Computed values

Cs3FeS5 (C2/m) | r2SCAN+rVV10 | maximum local magnetic moment 3.18 Bohr magnetons | μ_0M_s 0.00 T | energetic preference for ferromagnetism over the lowest-lying alternative ordering -578 meV per magnetic atom